With transition-state theory on HSE06-D3(BJ)//r2SCAN+rVV10 with a CCSD(T) cluster correction, we obtain for the etch step (*N)Si(OH)3 + H2O(g) + H2O(g) → *NH + H2O(g) + Si(OH)4(g) (H2O breaking the last Si-N back bond, with a second H2O as the proton's relay; once the site has reacted with 2 H2O; the site also has a dative bond to *NH2) on β-Si3N4(10-10) with a mixed termination of 4.5 NH2 nm⁻² and 4.5 NH nm⁻² (A_cell = 1.32 nm²) (remark: r2SCAN+rVV10 missed its lab check on barriers; a barrierless path may exist; a higher saddle may lie on the way; a lower path may exist) a log10 of the rate constant of crossing the barrier in s⁻¹ (from the adsorbed state, 25 °C) of -9.5, a log10 of the rate constant of crossing the barrier in s⁻¹ (from the adsorbed state, 250 °C) of -0.1 and a log10 of the rate constant of crossing the barrier in s⁻¹ (from the adsorbed state, 600 °C) of 4.8.
Calculations on an O atom (neighbours In at 2.04 Å (which has 5 O), In at 2.06 Å (6 O), In at 2.10 Å (5 O); 2.69 Å from the defect) at an O vacancy (charge 0; the missing O was bonded to 3 In and 1 Ga; nearest metals In at 1.7 Å, Ga at 1.8 Å, In at 2.2 Å, In at 2.6 Å and Ga at 3.0 Å) in amorphous indium gallium oxide with an atomic In:Ga ratio of 1:1 with HSE06 ΔSCF on r2SCAN geometries (remark: not checked against measurements; a learned potential made the glass) yield a core-level O 1s binding-energy shift (relative to its element's mean in the defect-free film) of -0.64 eV.
With r2SCAN+rVV10 with HSE06 band edges, we obtain for an Ir atom occupying a Zn lattice site in ZnTe (zinc telluride) in F-43m, #216 (optimal growth conditions for doping, Ir at 0 eV and Zn at -0.56 eV on a chemical-potential scale where the pure elements are 0) (remark: the defect may not keep this charge in a larger cell; not checked against measurements) a formation energy with Fermi level at valence band top (charge -3) of 8.95 eV.
With optB88-vdW//rev-vdW-DF2, we obtain for SiHCl3* ⟶ SiHCl2* + Cl* on a 9.1 nm⁻² Cl-precovered, Si-terminated NbSi2(10-12) surface (slab cell with a surface area of 1.53 nm²) (remark: the same calculation in rev-vdW-DF2 missed its lab check on clean surfaces' barriers; the layer has a lower arrangement that the search missed; the surface itself rearranges; counts from the reactant's rearranged layer; the top may be too high, as its layer is in a higher form than the reactant's; the search may have missed a lower arrangement of the layer; may include a further rebuilding of the surface; the clean surface's value is doubtful; it binds differently on the clean surface) an energy of the transition state less that on the clean surface, both relative to the gas of 2.09 eV.
With r²SCAN, we obtain for O on C's site with added H near the interface of nitrided SiO2 on the polar faces of 4H-SiC (interface 1 of nitrided SiO2 on Si-face 4H-SiC (0001), 6.8 Å into the 4H-SiC) (remark: one site in one model; the passivant doesn't stay bonded at the defect; not checked against measurements) a binding energy (positive if bound) relative to interstitial H 4.9 Å into the 4H-SiC (Fermi level at the VBM of 4H-SiC) of -0.62 eV, a binding energy (positive if bound) relative to interstitial H 4.9 Å into the 4H-SiC (Fermi level at mid-gap of 4H-SiC) of 1.99 eV and a binding energy (positive if bound) relative to interstitial H 4.9 Å into the 4H-SiC (Fermi level at the CBM of 4H-SiC) of 0.58 eV.
With ωB97M-V//ωB97X-D3(BJ), we obtain for the gas-phase dissociative ionization e⁻ + TeCl(SMe) → TeCl + SMe⁺ (rearranged) + 2 e⁻ (remark: not checked against measurements) a thermochemical threshold energy at 0 K of 10.02 eV.
With TASK, we obtain for Ga vacancy near the interface of coherently strained Al0.25Ga0.75N on GaN(0001) (4.2 Å into the GaN from interface 2 (N-face (000-1) GaN against Al0.25Ga0.75N), site bonded to 4 N) (remark: one site in one model; the defect moves or rebonds away from this site; a broken-symmetry spin state; the same calculation in HSE06 missed its lab check) an effective correlation energy U (charge +1) of 0.42 eV.
Calculations on TiO2 (titania) in P4_2/mnm, #136 (rutile structure, uniaxial tensile stress along [100]) with r²SCAN (remark: past the first instability in r2SCAN) yield a transverse strain (along [010], at 32.5% tensile strain) of -10.3 % and a transverse strain (along [010], at 35% tensile strain) of -10.6 %.